DFT results

| Compound | Symmetry | System | Theory | Remark | Result |
|---|---|---|---|---|---|
| Si | Fd-3m, cubic | ordered substitutional alloy with C occupying 1/32 of the Si sites, Si31C (I-43m), uncharged cell, stretched in the [111] direction with all other strains free to relax | DFT-r2SCAN | past the peak, where the crystal may have given way | distance between the Si-C neighbours that the load stretches most (at 13.1% tensile strain) 3.378 Å |
| SiC | P6_3mc, hexagonal | 4H, (0001)[2-1-10] shear, all other stress components relaxed | DFT-r2SCAN | - | distance between the Si-C neighbours that the load stretches most (at 34.1% shear strain) 2.005 Å |